First-principles data

## TiS2, sheet, +1% biaxial strain in its plane
r²SCAN results
lowest optical phonon frequency at Γ (imaginary shown as negative): 131.1 cm-1

## sodium scandium titanium sulfide Na2ScTiS4 (P2/m, monoclinic)
SevenNet-0 (machine-learned potential) results
lowest optical phonon frequency at Γ (imaginary shown as negative): 78.84 cm-1

## niobium cobalt germanide NbCo4Ge3 (I4/mmm, tetragonal)
r²SCAN results
remark: doubtful: it relaxed to a cell whose proportions differ from the given one's by over 8%
lowest optical phonon frequency at Γ (imaginary shown as negative): 121.5 cm-1

## cesium barium tin telluride Cs2BaSn2Te4 (C2/m, monoclinic)
MACE-MPA-0+D3(BJ) (machine-learned potential) results
lowest optical phonon frequency at Γ (imaginary shown as negative): 27.28 cm-1

## La2PbTiO6 (R3)
SevenNet-0 (machine-learned potential) results
lowest optical phonon frequency at Γ (imaginary shown as negative): 77.46 cm-1

## BaRu3Ni2 (P6/mmm)
GGA-PBEsol results
lowest optical phonon frequency at Γ (imaginary shown as negative): -143.1 cm-1

## VMnIrCo (Pmmm)
LDA results
lowest optical phonon frequency at Γ (imaginary shown as negative): 149.4 cm-1

## LaPd5Al4 intermetallic (P4/mmm, tetragonal)
GGA-PBEsol results
lowest optical phonon frequency at Γ (imaginary shown as negative): 53.51 cm-1

## TiNbMo6 intermetallic (P4/mmm, tetragonal)
MACE-MPA-0 (machine-learned potential) results
lowest optical phonon frequency at Γ (imaginary shown as negative): 142.3 cm-1

## C8H10N2O3 (Cc, monoclinic)
rVV10 results
lowest optical phonon frequency at Γ (imaginary shown as negative): 46.08 cm-1

## hafnium titanium nickel germanide HfTiNi2Ge4 (P4mm, tetragonal)
MACE-MPA-0 (machine-learned potential) results
lowest optical phonon frequency at Γ (imaginary shown as negative): 85.20 cm-1

## Fe2Al3 (P-3m1)
r²SCAN results
remark: not the ground state; doubtful
lowest optical phonon frequency at Γ (imaginary shown as negative): 90.99 cm-1

## BaSr2CaMg4Co4Cd8 (I4/mmm, tetragonal)
GGA-PBEsol results
lowest optical phonon frequency at Γ (imaginary shown as negative): -29.08 cm-1

## YAu4Ga intermetallic (Cmmm, orthorhombic)
PET-OMat-S (machine-learned potential) results
lowest optical phonon frequency at Γ (imaginary shown as negative): -38.63 cm-1

## Sr6N2BiAs (Fm-3m, cubic)
GGA-PBEsol results
lowest optical phonon frequency at Γ (imaginary shown as negative): -31.87 cm-1

## CoWSb2 (P63/mmc)
HSE results
lowest optical phonon frequency at Γ (imaginary shown as negative): 86.43 cm-1

## FeCo15Ni4 intermetallic (P4/mmm, tetragonal)
MEAM (force field) results
lowest optical phonon frequency at Γ (imaginary shown as negative): 66.56 cm-1

## MnFe4Ni3 intermetallic (C2, monoclinic)
MEAM (force field) results
lowest optical phonon frequency at Γ (imaginary shown as negative): 111.6 cm-1

## NbNi7 intermetallic (Fm-3m, cubic)
PET-OMat-S (machine-learned potential) results
lowest optical phonon frequency at Γ (imaginary shown as negative): 103.7 cm-1

## Al4W5 intermetallic (P-3m1, trigonal)
GGA-PBEsol results
lowest optical phonon frequency at Γ (imaginary shown as negative): -57.71 cm-1

## Pd2Cu3In2 intermetallic (C2/m, monoclinic)
r²SCAN results
lowest optical phonon frequency at Γ (imaginary shown as negative): 63.34 cm-1

## PbGeSO6 (P312, trigonal)
MACE-MPA-0 (machine-learned potential) results
lowest optical phonon frequency at Γ (imaginary shown as negative): 78.26 cm-1

## niobium selenide Nb2Se5 (Pmmn, orthorhombic)
rVV10 results
lowest optical phonon frequency at Γ (imaginary shown as negative): -48.85 cm-1

## CaZnCdWO6 (R3)
GGA-PBEsol results
lowest optical phonon frequency at Γ (imaginary shown as negative): 57.61 cm-1
optical reflectivity at a wavelength of 589 nm: 18.80 %
index of refraction at 589 nm: 2.531
Im(ñ) at 589 nm: 0.000
index of refraction at 193 nm: 1.961
Im(ñ) at 193 nm: 0.829

## TaCu2 intermetallic (I4/mmm, tetragonal)
EAM (force field) results
lowest optical phonon frequency at Γ (imaginary shown as negative): 133.4 cm-1

## Sc3Ag2Cu (P-3m1)
GGA-PBEsol results
lowest optical phonon frequency at Γ (imaginary shown as negative): 55.94 cm-1

## platinum nickel silicide PtNi5Si6 (Pmm2, orthorhombic)
r²SCAN results
lowest optical phonon frequency at Γ (imaginary shown as negative): 76.95 cm-1

## Ir3Cu7 intermetallic (Cm, monoclinic)
SevenNet-l3i5 (machine-learned potential) results
lowest optical phonon frequency at Γ (imaginary shown as negative): 59.88 cm-1

## TiPd3Au2 intermetallic (Cmmm, orthorhombic)
EAM (force field) results
lowest optical phonon frequency at Γ (imaginary shown as negative): 82.81 cm-1

## HfMn2Cu intermetallic (P4/mmm, tetragonal)
PET-OMat-S (machine-learned potential) results
lowest optical phonon frequency at Γ (imaginary shown as negative): 127.1 cm-1

## tungsten cobalt nickel silicide W2CoNi2Si4 (P3m1, trigonal)
PET-OMat-S (machine-learned potential) results
lowest optical phonon frequency at Γ (imaginary shown as negative): 95.38 cm-1

## niobium tantalum germanide NbTaGe (P4/nmm, tetragonal)
PET-OMat-S (machine-learned potential) results
lowest optical phonon frequency at Γ (imaginary shown as negative): 74.85 cm-1